Formula, Space group, Case, Theory, Remark, Magnetic moment per atom [μB per atom]
ReSnSe4, P3m1, lattice parameters set to SnReS4 values, rev-vdW-DF2, -, 0.14
CuRh, Pmma, -, PBE, -, 0.37
Fe4MgCaO8, Pmn21, -, r2SCAN, -, 0.00
ZnMn, Pm-3m, -, LDA, not the ground state, 1.39